Simulation summary

crystal  symmetry  system  functional  remark  result
CaReH9  P63/mmc, No. 194  -  HSE06@PBE  -  computed minimum direct band gap 4.457 eV
HfZrO3S  Pmm2, No. 25  lattice parameters set to HfZrO3Se values  PBEsol  -  ⟨dNN⟩ 2.097 Å; mean distance d_avg of the 2 nearest atoms from the S site 2.426 Å
Fe5Pt3Ni2  P4/mmm, No. 123  -  PBEsol  -  total magnetic moment per atom 1.60 μ_B/atom
Sn3ZnO4  -  sheet, +4.5% biaxial strain in its plane  revPBE+D3(BJ)  -  computed bandgap energy 2.41 eV
ordered Hf0.5Zr0.5O2  R-3m, No. 166  -  PBEsol  -  average volume per atom 10.7 Å^3/atom
CoCrS2Br2  -  two-dimensional structure  PBE  doubtful  work function Φ 5.72 eV
Sb3O7F  Cmmm  -  PBE  -  average volume per atom 12.4 Å^3/atom
In2Ga4Se3S3  -  sheet, +1.5% uniaxial strain along a shortest lattice vector  PBE  -  electron band mass 0.21 m_e